First-principles data

Task: estimate the DFT (r2SCAN) result for a neutral Nb-on-Mo antisite in niobium molybdenum silicide (Nb<sub>2</sub>MoSi<sub>2</sub>) [#127] (30-atom cell, chemical potentials of the pure elements).
Answer: formation enthalpy -0.49 eV

Task: estimate the PET-OMat-S (machine-learned potential) result for lanthanum cobalt carbide (LaCoC) [#14].
Answer: V/N 15.6 Å3/atom

Task: estimate the BEEF-vdW result for the (100) surface of barium copper cadmium sulfide (Ba<sub>2</sub>Cu<sub>2</sub>Cd<sub>2</sub>S<sub>5</sub>) [#12] (slab thickness = 6.6 Å) (remark: doubtful: it includes the strain energy of another functional's geometry).
Answer: specific surface energy 0.53 J/m^2

Task: estimate the HSE06+D3(BJ) result for a sheet of Hf4ZrS4Se6 [Cm] (2 layers).
Answer: computed electronic band gap 1.37 eV

Task: estimate the BEEF-vdW result for a neutral vacancy on the W sublattice (site 3 of 6) in Zr-Ta-W compound ZrTaW<sub>14</sub> [#65] (32-atom cell, chemical potentials of the pure elements) (remark: doubtful: it includes the strain energy of another functional's geometry).
Answer: formation enthalpy 3.18 eV

Task: estimate the DFT (PBEsol) result for a neutral vacancy on the Mg sublattice in magnesium cerium silicide (MgCe<sub>2</sub>Si<sub>2</sub>) [#127] (30-atom host supercell) (remark: doubtful: the average over energy may be far from the value at the Fermi level itself, and can even change the other way).
Answer: spin polarization near the Fermi level 38.60 %

Q: What does GAM give for the (100) surface of Ba-Sr-Mg compound Ba<sub>2</sub>Sr<sub>8</sub>Mg [#12] (slab thickness = 8.3 Å) (remark: doubtful: it includes the strain energy of another functional's geometry)?
A: The specific surface energy is 0.48 J/m^2.

Task: estimate the TM result for Cl replacing C (site 3 of 4) in tantalum niobium carbide (Ta<sub>5</sub>Nb<sub>2</sub>C<sub>7</sub>) [#166] (14.3% Cl substitution).
Answer: density of states N(E) averaged over approximately E<sub>F</sub> ± 0.4 eV 0.322 states/eV per atom

Task: estimate the hybrid DFT (HSE06) result for a neutral vacancy on the Al sublattice (site 2 of 6) in Al<sub>3</sub>PSb<sub>2</sub> [#156] (36-atom host supercell).
Answer: computed maximum gap around the Fermi energy 0.723 eV and computed ε(lowest unoccupied) − ε(highest occupied) 0.000 eV

Task: estimate the optB86b-vdW result for AsIn<sub>4</sub>N<sub>2</sub>P [#156].
Answer: density of states N(E) averaged over approximately E<sub>F</sub> ± 0.4 eV 0.105 states/eV per atom

Task: estimate the PET-OMat-S (machine-learned potential) result for the (010) surface of AlGa<sub>4</sub>P<sub>3</sub>Sb<sub>2</sub> [#8] (slab thickness = 6.1 Å).
Answer: specific surface energy 0.60 J/m^2

Task: estimate the DFT (PBEsol) result for the (100) surface of cesium nickel hydride (Cs<sub>2</sub>NiH<sub>4</sub>) [#139] (slab thickness = 15.2 Å).
Answer: specific surface energy 0.19 J/m^2

Q: What does HSE06+D3(BJ) give for a neutral vacancy on the Sb sublattice (site 2 of 2) in BiInSb<sub>2</sub>Te<sub>6</sub> [#1] (30-atom host supercell)?
A: The computed ε(lowest unoccupied) − ε(highest occupied) is 0.000 eV.

Task: estimate the hybrid DFT (HSE06) result for a neutral Ga-on-Zn antisite (next to 4 Mg and 8 Pd) in MgPd4Zn2Ga [P4/mmm] (32-atom cell).
Answer: density of states N(E) averaged over approximately E<sub>F</sub> ± 0.4 eV 0.255 states/eV per atom

Q: What does SOGGA give for the (001) surface of Y-Rh-Ni compound Y<sub>4</sub>RhNi [#15] (slab thickness = 5.0 Å)?
A: The density of states N(E) averaged over approximately E<sub>F</sub> ± 0.2 eV is 1.024 states/eV per atom.

Q: What does DFT (r2SCAN) give for Si replacing Ge (site 1 of 2) in Ge<sub>2</sub>NbO<sub>8</sub>Y [#119] (1/8 substitution)?
A: The lattice constant a is 6.768 Å, the length of lattice vector c is 6.196 Å, the ⟨d⟩ from the doped site to its 4 NNs is 1.647 Å and the lattice volume change on a per-atom basis is -0.875 %.